DFT (PBEsol) run on zinc-blende InP (F-43m), Sb on P's site, neutral finished: distance between Sb and its 4 nearest In neighbours = 2.75 angstrom, Sb–In stretching force constant for the 4 nearest In neighbors = 6.1 eV/Å²